Computed values

## the transition state of the gas-phase ligand exchange SiH2I2 + BH3 → SiH3I + BH2I, singlet path
ωB97X-D3(BJ) results
B-I distance (forming bond): 2.30 Å
MBO of the forming B–I bond: 0.77